Calculated properties

NiGeSi (F-43m), (331) surface, no spin by RPBE -> surface energy 0.80 J/m²
YSc<sub>2</sub>N<sub>3</sub> (P-3m1), point defect Cl<sub>i</sub> by a hydrogen-like model (on r2SCAN's band mass) (remark: a hydrogen-like estimate) -> defect's donor level, below the conduction-band bottom 0.00 eV, defect's deepest level, from the nearer band edge 0.00 eV
SrMg<sub>5</sub>Pt<sub>2</sub> (Immm) by r2SCAN+rVV10 -> elongation of the equilibrium shape 1.01, flatness of the equilibrium shape 1.007, share of the equilibrium shape on its main form of face 24 %, mean surface energy of the equilibrium shape 0.97 J/m², formation energy of a 5 nm particle -0.412 eV per atom, sphericity of the equilibrium shape 0.96
MgZrN<sub>2</sub> (R-3m) by HSE -> computed band gap 2.03 eV